We ran PBEsol on tetragonal AgCu8 (I4/mmm) (+2.4% (001) biaxial strain) and found that its volume is 12.0 Å³ per atom.